First-principles data

GGA-PBEsol run on Mo2Ti2Si3Ge (Pm) finished: enthalpy of formation = -0.41 eV per atom